In3AlO6 (R3), neutral In vacancy (VIn) (site 2 of 3), cell size N_atoms = 40; DFT (PBE); net spin magnetization integrated over the cell 3 μB; maximum local spin moment 0.414 μB
c-BP, neutral B vacancy (VB), cell size N_atoms = 54; SCAN (remark: doubtful); net spin magnetization integrated over the cell 0.185 μB; maximum local spin moment 0.020 μB
GeSi5 (Imm2), Mg substituting for Si (MgSi) (next to 2 Ge and 2 Si), 1 out of 25; DFT (PBEsol) (remark: doubtful: the moment doesn't fit the electron count, so bands are partly filled on this k-mesh); net spin magnetization integrated over the cell 0.527 μB; maximum local spin moment 0.062 μB
Al2PAs (P3m1), neutral As vacancy (VAs) (site 3 of 3), cell size N_atoms = 48; r2SCAN+D4 (remark: doubtful: the moment doesn't fit the electron count, so bands are partly filled on this k-mesh); net spin magnetization integrated over the cell 0.778 μB; maximum local spin moment 0.065 μB
SnC (P63mc), neutral Sn vacancy (site 1 of 2), under +0.8% of biaxial strain in the (0001) plane, 32-atom cell; r2SCAN+D3(BJ); net spin magnetization integrated over the cell 2.018 μB; maximum local spin moment 0.535 μB
GaSe, neutral Se on the Ga site (SeGa) in a sheet, cell size N_atoms = 64; DFT (PBE); net spin magnetization integrated over the cell 1 μB; maximum local spin moment 0.241 μB
GeSi5N8 (Pm), neutral N vacancy (VN) (site 6 of 8), cell size N_atoms = 28; DFT (PBE) (remark: doubtful); net spin magnetization integrated over the cell 0.499 μB; maximum local spin moment 0.073 μB
MnInAlO4 (Imma), neutral native O interstitial (O_{i}), cell size N_atoms = 28; DFT (PBE) (remark: not the ground state); net spin magnetization integrated over the cell 20 μB; maximum local spin moment 4.570 μB
Ba2SrTi3O9 (P4mm), neutral Ba vacancy (VBa) (site 2 of 2), cell size N_atoms = 30; AM05 (remark: doubtful: the moment doesn't fit the electron count, so bands are partly filled on this k-mesh); net spin magnetization integrated over the cell 1.422 μB; maximum local spin moment 0.123 μB
Ge3Si3N8 (R-3m), C substituting for N (CN) (next to 3 Ge and 1 Si), 1 out of 16; revPBE+D3(BJ) (remark: doubtful); net spin magnetization integrated over the cell 0.103 μB; maximum local spin moment 0.053 μB
T2-MgAl2C2 (P-3m1), Ag substituting for Mg (AgMg), 1 out of 9; r2SCAN+D3(BJ) (remark: doubtful); net spin magnetization integrated over the cell 1 μB; maximum local spin moment 0.159 μB
In4GaP3As2 (Cm), neutral P on the In site (PIn) (site 1 of 4), cell size N_atoms = 30; PBEsol+D3(BJ); net spin magnetization integrated over the cell 0.000 μB; maximum local spin moment 0.000 μB
CsInMoWO8 (P3m1), neutral Cs interstitial, 36-atom cell; DFT (PBE); net spin magnetization integrated over the cell 1 μB; maximum local spin moment 0.135 μB
HfZrO4 (Pban), neutral Zr vacancy, 24-atom cell; WC; net spin magnetization integrated over the cell 4 μB; maximum local spin moment 0.695 μB
CrMnO4 (P21/m), N substituting for O (next to 2 Cr and 1 Mn), 12.5% N; DFT (PBEsol); net spin magnetization integrated over the cell 9 μB; maximum local spin moment 2.722 μB
α-ThSiO4, neutral Th vacancy (VTh), cell size N_atoms = 36; DFT (r2SCAN); net spin magnetization integrated over the cell 4 μB; maximum local spin moment 0.397 μB